Task: estimate the HSE06 result for the (100) face of V2In (space group I4/mmm, No. 139) (7.9 Å thin film).
Answer: work function 3.44 eV

Task: estimate the PBEsol result for the (10-10) face of MnCuGa (space group P-62m, No. 189) (14.1 Å thin film).
Answer: work function 4.66 eV

Task: estimate the PBEsol result for the (100) surface of NbCoP (space group Pnma) (9.1 Å film).
Answer: work function 4.78 eV

Q: What does r2SCAN+rVV10 give for the (100) face of SrMg2Sn2 (space group P4/nmm, No. 129) (4.7 Å thin film)?
A: The work function is 3.40 eV.

Task: estimate the r2SCAN result for the (110) surface of RuCo4Ni3 (space group Pmm2) (4.1 Å film) (remark: doubtful).
Answer: work function 4.97 eV

Task: estimate the HSE06 result for the (110) face of TiTa2 (space group I4/mmm, No. 139) (11.6 Å thin film).
Answer: work function 4.81 eV

Task: estimate the r2SCAN result for the (001) face of IrBiP (space group P2_1/c, No. 14) (8.8 Å thin film).
Answer: work function 4.59 eV

Task: estimate the HISS result for a (001) film of Pd3AuSn (about 9 Å thick (on the ordered crystal's own axes), with Ag for the outermost Sn).
Answer: work function 5.01 eV